Computed values

LDA gives KRbCl$_{2}$F$_{2}$ [Cmcm, orthorhombic] (remark: doubtful: it includes the strain energy of another functional's geometry) a formation energy of -2.0 eV per atom.
PBEsol gives LaNiGe$_{2}$Sn [I4mm, tetragonal] an elastic constant C33 of 146.7 GPa, an elastic constant C44 of 35.05 GPa, a Poisson's ratio (Hill average) of 0.324, a longitudinal speed of sound in a polycrystal of 4.314 km/s, a transverse speed of sound in a polycrystal of 2.201 km/s and an elastic Debye temperature of 270.3 K.
vdW-DF-cx gives NiTi [Pnma, orthorhombic] a formation energy of -0.4 eV per atom. Measurements on NiTi (CsCl type, Pm-3m) find a formation enthalpy of -15.9 kcal/mol (298 K).
PBEsol predicts that Zn$_{5}$Ta [P$\bar{6}$2m, hexagonal] has a lowest optical phonon at the zone centre (negative if imaginary) of 94.10 cm⁻¹.